Calculated properties

Compound  Space group  Case  Theory  min. optical phonon freq. at Γ (imag. as negative) [cm^-1]
wurtzite ZnS  -  (11$\bar{2}$0)-plane biaxial strain: -1.5%  CHGNet 0.3.0 (machine-learned potential)  86.08
Ge3Sn3Se4Te2  C2/m  -  PET-OMAD-S (machine-learned potential)  -112.1
LuHOSe  P21/m  -  SevenNet-0 (machine-learned potential)  69.91
Sr$_2$TeI$_2$  P$\bar{3}$m1  -  PET-OMat-S+D3(BJ) (machine-learned potential)  45.73
Ca2NiLi3Ga4  P-4m2  -  MACE-MPA-0 (machine-learned potential)  39.68
Cr$_2$InTaO$_6$  R3  -  PET-OMat-S (machine-learned potential)  -508.2
Ti2Au2AlIn  P-4m2  -  PET-OMat-S (machine-learned potential)  84.94
SrHfSe3  I4/mcm  -  PBEsol  -44.35
Ga$_7$As$_6$Sb  R3m  -  PET-OMat-S (machine-learned potential)  31.26
Mg$_2$LaSbO$_6$  R3  -  SevenNet-0 (machine-learned potential)  122.0
Y$_3$Hg$_2$Al$_7$  R$\bar{3}$m  -  PET-MAD-S 1.6 (machine-learned potential)  53.05
CaZn$_2$O$_3$  I$\bar{4}$m2  -  rigid-ion Morse (force field)  102.3